Calculated properties

Hf5TiPdSb (space group Pmm2)
functional: PET-OMat-S (machine-learned potential)
average volume per atom: 20 Å^3/atom

Cd6Se5Te (space group P31m)
functional: GGA-PBEsol
average volume per atom: 29 Å^3/atom

TiCo2Al5 (space group P2/m)
functional: EAM (force field)
average volume per atom: 15 Å^3/atom

Y2IrNi (space group Amm2)
functional: GGA-PBEsol
average volume per atom: 20 Å^3/atom